Computed values

When I-42d CuInS2(110) on P-4m2 Ga2AsP(112) [zincblende (110)], fit 2 is calculated with r2SCAN+rVV10 with dielectric-dependent hybrid r2SCAN band edges (remark: not checked against measurements), the Ev(CuInS₂) - Ev(Ga₂AsP) is -0.20 eV and the Ec(CuInS₂) - Ec(Ga₂AsP) is -0.89 eV.